Calculated properties

As4O12Zr (Pbcn, no. 60) / r2SCAN / mass per unit volume 3.43 g/cm3 / decomposition energy ΔEd (compound minus competing phases) 79 meV/atom / cohesive energy Ec 4.64 eV per atom
BaCu2Pd3 (P6/mmm, no. 191), pair: Cu Pd / PET-MAD, in a cluster expansion on structures that the potential relaxed and DFT didn't (remark: or higher) / temperature at which the structure becomes fully disordered in a cluster expansion trained on machine-learning potential energies 4000 K
CdIn3Zr2 (Cmmm, no. 65) / r2SCAN / mass per unit volume 8.10 g/cm3 / decomposition energy ΔEd (compound minus competing phases) -9 meV/atom / cohesive energy Ec 3.66 eV per atom / total density of states (TDOS) at EF 0.39 per eV per atom
N4Ti6Zn (Cmcm, no. 63) / r2SCAN+rVV10 / mass per unit volume 5.53 g/cm3 / decomposition energy ΔEd (compound minus competing phases) 23 meV/atom / cohesive energy Ec 6.17 eV per atom / total density of states (TDOS) at EF 0.46 per eV per atom
C2UW (Pnma, no. 62), (0 1 1) surface / r2SCAN / work function Φ 2.5 eV
Ba2Cu2ZrS5 (C2/m) / r2SCAN / net spin moment 0.0 μ_B/atom
MnScSi (Pnma, no. 62) / r2SCAN / mass per unit volume 4.28 g/cm3 / decomposition energy ΔEd (compound minus competing phases) -35 meV/atom / cohesive energy Ec 4.65 eV per atom / total density of states (TDOS) at EF 0.71 per eV per atom; vs experiment: MnScSi (Fe2P type, P-62m): density = 4.44 g/cm³ (X-ray density, X-ray diffraction)
Ni5Zn (Cmmm, no. 65) / r2SCAN / compression modulus 198 GPa
Al7Gd8InO24 (P-1, no. 2) / r2SCAN / heat of formation -3.5 eV per atom
InGeTe3 (P-31m) / HSE06 / computed energy gap 1.1 eV
Bi3SbTe6 (R-3m), interstitial Se / the study of a defect (r2SCAN+rVV10, against HSE06's band edges) / formation energy of the defect with the Fermi level at mid-gap, under growth conditions that favour it 1.71 eV / formation energy of the interstitial with the Fermi level at midgap, referenced to the pure element 1.34 eV
RhSr2 (Fm-3m, no. 225) / r2SCAN / mass per unit volume 4.78 g/cm3 / decomposition energy ΔEd (compound minus competing phases) 94 meV/atom / cohesive energy Ec 3.12 eV per atom / total density of states (TDOS) at EF 1.11 per eV per atom